Computed values

Task: estimate the DFT (r2SCAN) result for Eu2VO4 in I4/mmm.
Answer: bulk modulus B 164 GPa

Q: What does DFT (r2SCAN) give for a (111) slab of orthorhombic Sr2Fe2O5 in #69 (remark: may be polar)?
A: The surface energy σ is 1.07 J m-2.

Task: estimate the RPBE result for a (10-10) slab of trigonal Ti4In2CN in #164 (slab: large).
Answer: E_ad of H using RPBE -0.43 eV, adsorption energy of OH calculated with the RPBE functional -1.141 eV and DFT-RPBE adsorption energy of atomic hydrogen minus that of OH 0.71 eV

Q: What does DFT (r2SCAN) give for the (105) surface of BaAl2Si2 in I4/mmm?
A: The WF is 3.31 eV.

Q: What does r2SCAN+rVV10 give for Ga2GeTe in P-4m2?
A: The cell volume per atom is 26.1 Å³/atom.

Task: estimate the DFT (r2SCAN) result for tetragonal La2Ni4GaSi3 in #115.
Answer: modulus of rigidity 52 GPa and Young's modulus E 136 GPa

Q: What does DFT (r2SCAN) give for hexagonal ReRu3 in #194?
A: The modulus of rigidity is 218 GPa and the Young's modulus E is 544 GPa.

Task: estimate the DFT (r2SCAN) result for orthorhombic PtGe2 in #64.
Answer: formation energy -0.24 eV atom⁻¹